Calculated properties

α-quartz SiO2 in P3221, interstitial O next to interstitial O, charge 0, spin 1, about C1 symmetry, nucleus: O with 2 Si at 1.62 Å, 2.78 Å from the atom with the most spin by PBEsol on HSE06 geometries → isotropic hyperfine parameter a for ¹⁷O -2.15 MHz, anisotropic ¹⁷O hyperfine coupling constant b (A∥ = a + 2b) -0.79 MHz, ¹⁷O quadrupolar coupling constant CQ -5.35 MHz, site spin magnetisation (Voronoi-cell integration) 0.007 electrons
monoclinic HfO2 in #14, arsenic-for-hafnium substitution, charge 0, spin 1/2, about C1 symmetry, nucleus: O with 1 As at 1.81 Å and 2 Hf at 2.12 to 2.14 Å, 1.81 Å from the atom with the most spin by DD-PBE0 on HSE06 geometries (remark: this charge is never the stable one) → isotropic hyperfine parameter a for ¹⁷O -5.67 MHz, anisotropic ¹⁷O hyperfine coupling constant b (A∥ = a + 2b) -9.53 MHz, ¹⁷O quadrupolar coupling constant CQ -5.55 MHz, site spin magnetisation (Voronoi-cell integration) 0.052 electrons
alpha-Al2O3 in R-3c, C on Al's site next to a vacancy of Al, charge -1, spin 1/2, about C1 symmetry, nucleus: O with 3 Al at 1.77 to 1.86 Å, 3.14 Å from the atom with the most spin by HSE → isotropic hyperfine parameter a for ¹⁷O -3.65 MHz, anisotropic ¹⁷O hyperfine coupling constant b (A∥ = a + 2b) -3.40 MHz, ¹⁷O quadrupolar coupling constant CQ 2.59 MHz, nuclear quadrupole coupling asymmetry η 0.59, site spin magnetisation (Voronoi-cell integration) 0.018 electrons, site-projected net spin of s character (PAW sphere) 0.001 electrons